Sn2TaNb5 in P-4m2, #115 by TM (remark: doubtful: it includes the strain energy of another functional's geometry) -> ΔHf -0.28 eV per atom
Rh2Sb in P6_3/mmc, #194 by LDA -> ΔHf -0.02 eV per atom
In4S4TeSe in Imm2 by r2SCAN -> ΔHf -0.69 eV per atom
PbSnBe2PAs3 in P1, #1 by PBEsol -> ΔHf -0.09 eV per atom
Sr2CuZn in Amm2 by HSE06 (remark: doubtful: it includes the strain energy of another functional's geometry) -> ΔHf -0.10 eV per atom
Cd5S2Se2Te in R3m, #160 by LDA -> ΔHf -0.53 eV per atom
LuNa3Cl6 in R3, #146 by HSE06 -> ΔHf -2.16 eV per atom
SnAg2BeTe4 in I-42m, #121 by HSE06 -> ΔHf -0.26 eV per atom
AgCo2Zr2 in Immm, #71 by r2SCAN -> ΔHf -0.13 eV per atom
Mn2CoNi9 in P-3m1 by PBEsol -> ΔHf -0.05 eV per atom
Ga5NiLa in P4/mmm, #123 by MACE-MPA-0 (machine-learned potential) -> ΔHf -0.47 eV per atom
La3Y in Pm-3m by LDA -> ΔHf 0.01 eV per atom
Au2ZnSiSe2S2 in C2 by optPBE-vdW -> ΔHf -0.35 eV per atom
SrHgF4 in P4/mmm, 1 + 1 superlattice by SevenNet-l3i5 (machine-learned potential) -> ΔHf -2.72 eV per atom
RbKSiF2Cl4 in Cm, #8 by r2SCAN -> ΔHf -2.31 eV per atom
Ge4SSe2Te in P4/mmm, #123 by r2SCAN -> ΔHf -0.07 eV per atom
Ge2Bi2S5 in P-3m1 by r2SCAN+rVV10 -> ΔHf -0.36 eV per atom
Sr2Ba2AsSe2I in P2/m, #10 by r2SCAN -> ΔHf -2.01 eV per atom
half-Heusler SnPdZr by r2SCAN -> ΔHf -0.87 eV per atom
AgNa4I5 in Immm, #71 by PBEsol+D3(BJ) (remark: doubtful: it includes the strain energy of another functional's geometry) -> ΔHf -1.31 eV per atom
Cu4AuHf in F-43m, #216 by HSE06 -> ΔHf -0.25 eV per atom
BiSrBaF in P4/nmm, #129 by PET-MAD-S 1.6 (machine-learned potential) -> ΔHf -2.19 eV per atom
Ag3Au in Pmm2, #25 by PBEsol -> ΔHf -0.03 eV per atom
Zr3In2Zn in P4/mmm by PBEsol -> ΔHf -0.35 eV per atom